DFT results

We ran DFT-r2SCAN on Ir_Ga in CuAu-I ordered In0.5Ga0.5As (total magnetic moment 0 μB for q = +2 and 1 μB for q = +1) (remark: one charge would lose its carrier to a band; this method missed its lab check) and found that its (+/2+) charge transition level above the VBM is -0.03 eV and its (+/2+) charge transition level below the CBM is 0.33 eV.